We ran r²SCAN on double perovskite Sr2CuWO6 and found that its rms displacement of O along c at 298 K is 0.112 Å and its r.m.s. amplitude of thermal vibration of O transverse to the c-axis at T = 298 K is 0.092 Å. When sylvanite AgAuTe4 is calculated with r2SCAN+rVV10, the total DOS at the Fermi energy calculated with SOC is 0.04 per eV per atom. When La2SF4 (space group R-3m) (at 300 K) is calculated with r²SCAN, the κ_ph ∥ a is 3.1 W/m-K, the b-direction phonon thermal conductivity k_ph is 3.1 W/m-K and the κ_lat (c axis) is 2.6 W/m-K. We ran r²SCAN on In2AlP3 (space group I-4m2) and found that its frequency of the strongest Raman-active phonon is 340 1/cm, its percent area of the most intense Raman band is 31, its Raman efficiency of the strongest peak is 680 ×10⁻⁹ per cm per sr, its summed Raman efficiency ΣS_i (all peaks) is 2200 ×10⁻⁹ per cm per sr and its isotropic average of the electronic dielectric tensor is 8.73. We ran r²SCAN on BiRuS (space group P2_1/c) and found that its closest Ru–S contact distance is 2.32 Å and its closest Bi–S contact distance is 2.71 Å. We ran r²SCAN on Na3LiWO5 (space group P-1) and found that its one-dimensional r.m.s. amplitude of vibration of sodium atoms at 298 K is 0.102 Å, its one-dimensional r.m.s. amplitude of vibration of lithium atoms at 298 K is 0.117 Å, its one-dimensional r.m.s. amplitude of vibration of tungsten atoms at 298 K is 0.069 Å and its one-dimensional r.m.s. amplitude of vibration of oxygen atoms at 298 K is 0.084 Å. When Li4TlF7 (space group F-43m) is calculated with r²SCAN, the lithium phonon band centre is 444 1/cm, the thallium phonon band centre is 114 1/cm and the fluorine phonon band centre is 260 1/cm. We ran r²SCAN on monoclinic MoO2 (space group P2_1/c) and found that its bulk resistivity at room temperature is 37 uOhm cm. Measurements on it find a resistivity of 200 μΩ cm (300 K). When conduction electrons in KSnAs (space group P6_3mc) is calculated with HSE06+SOC, the (S²σ/τ)_max at room temperature is 15 ×10¹⁰ W/(m K² s), the (S²σ/τ)_max at T = 600 K is 47 ×10¹⁰ W/(m K² s) and the (S²σ/τ)_max at T = 900 K is 84 ×10¹⁰ W/(m K² s). We ran HSE on the As 3d5/2 XPS peak of chalcopyrite BeGeAs2 and found that its E_B referred to the valence-band maximum (VBM) is 40.33 eV. We ran r2SCAN+rVV10 and r2SCAN on PtS2 (space group P6_3mc) (remark: signs depend on the cell's orientation) and found that its piezoelectric constant d15 is 10.4 pC/N, its piezoelectric constant d31 is -0.2 pC/N and its piezoelectric constant d33 is 5.7 pC/N. When ScRe2 (space group P63/mmc) is calculated with r²SCAN, the ω_p (E ∥ a) is 4.0 eV and the ω_p (E ∥ c) is 4.8 eV. We ran r²SCAN on K2SrP2O6 (space group C2/m) and found that its average on-site harmonic force constant for potassium is 35 N/m, its average on-site harmonic force constant for strontium is 138 N/m, its average on-site harmonic force constant for phosphorus is 914 N/m and its average on-site harmonic force constant for oxygen is 304 N/m. We ran r2SCAN+SOC on HgAsP (space group R3m) (remark: The undoped crystal's own electrons and holes change the coefficient by 10 μV/K or more up to 10¹⁸ per cm³ at 600 K and up to 10¹⁹ at 900 K, and the second set's often at heavier doping and lower temperature too. Those values, of which some even have their sign reversed, hang on the gap, and on giving electrons and holes the same relaxation time. r2SCAN usually makes a gap too narrow. HSE06 gives these bands a gap of 0.70 eV) and found that its intrinsic electrical conductivity divided by the relaxation time at room temperature is 0.00027 ×10¹⁸ per Ω m s, its intrinsic electrical conductivity divided by the relaxation time at 600 K is 0.11 ×10¹⁸ per Ω m s and its intrinsic electrical conductivity divided by the relaxation time at 900 K is 1.1 ×10¹⁸ per Ω m s. When ordered Mg0.5Hg0.5SnP2 (space group I-4) is calculated with r2SCAN+rVV10 (remark: without LO-TO splitting), the highest Γ-point phonon frequency is 371 1/cm. When Sr2CaMoN4 (space group Pmn21) is calculated with r²SCAN, the average energy of the polar longitudinal-optic modes is 57 meV.